HSE06 gives the (001) surface of orthorhombic KMnO4 (potassium permanganate) (Pnma) (3.7 Å film) a surface energy γ of 0.11 J/m^2.

LDA predicts that monoclinic Ga2Si2O7(010) (P21/c) (9.4 Å film) (remark: doubtful: it includes the strain energy of another functional's geometry) has a surface energy γ of 1.27 J/m^2.